{"formula": "CaMgO2", "sg": "Pmmn", "xc": "DFT-r2SCAN", "net moment [μB per atom]": 0.00}
{"formula": "Ni20Zn3B6", "sg": "Fm-3m", "xc": "DFT-r2SCAN", "net moment [μB per atom]": 0.00}
{"formula": "S2Ta5", "sg": "I4/mmm", "xc": "optB88-vdW", "net moment [μB per atom]": 0.00}
{"formula": "Co16SbO3(TeO3)7F16", "sg": "Pm", "xc": "r²SCAN+U", "net moment [μB per atom]": 0.02}
{"formula": "Al2NbTi", "sg": "I4/mmm", "xc": "DFT-r2SCAN", "net moment [μB per atom]": 0.00}
{"formula": "S4SiZn2", "sg": "I-42m", "xc": "DFT-r2SCAN", "net moment [μB per atom]": 0.00}
{"formula": "Ag2HfTe4Tl2", "sg": "P4_2/mcm", "xc": "r²SCAN+rVV10", "net moment [μB per atom]": 0.00}
{"formula": "Al3Ni4Si5", "sg": "R3m", "xc": "OFR2", "net moment [μB per atom]": 0.00}
{"formula": "Ga15O40PbRhSn7", "sg": "P1", "xc": "r²SCANh", "net moment [μB per atom]": 0.00}
{"formula": "B8Ba24IrO24Sb7", "sg": "P-3m1", "xc": "HSEsol", "net moment [μB per atom]": 0.00}
{"formula": "BSb3Ti5", "sg": "P6_3/mcm", "xc": "DFT-r2SCAN", "net moment [μB per atom]": 0.00}
{"formula": "O3TlV", "sg": "Pbcm", "xc": "DFT-HSE06", "net moment [μB per atom]": 0.00}